Simulation summary

HSE06 ΔSCF on r2SCAN geometries run on m-zirconium(IV) oxide, substitutional tellurium impurity at the oxygen site, charge 0, on the O site with 3 Zr at 2.05 to 2.16 Å, atom: Zr with 7 O at 2.04 to 2.37 Å and 1 Te at 3.37 Å, 3.4 Å from the defect (remark: such values missed their lab check, which had only other elements) finished: Zr 3d BE shift vs. pristine crystal = 0.16 eV